First-principles data

We ran DFT-PBE on Sc₂In₂AlGaN₆ [Cm] and found that its formation enthalpy is -0.80 eV per atom. We ran r2SCAN+D3(BJ) on CsNaF₂ [P4/mmm] and found that its mean atomic volume is 21.8 Å3/atom. When BeBrCl [Pbam] (-1% uniaxial strain along [001]) is calculated with r2SCAN+rVV10, the hole eff. mass (directional harmonic avg.) is 1.957 m0, the total energy per atom referenced to zero strain is 0.543 meV per atom and the uniaxial tensile stress (negative in compression) is -0.601 GPa. When an ultrathin sheet of NbOBrI (both in-plane lattice constants changed by -1.5%) is calculated with DFT-PBE, the VBM depth below vacuum is 5.33 eV.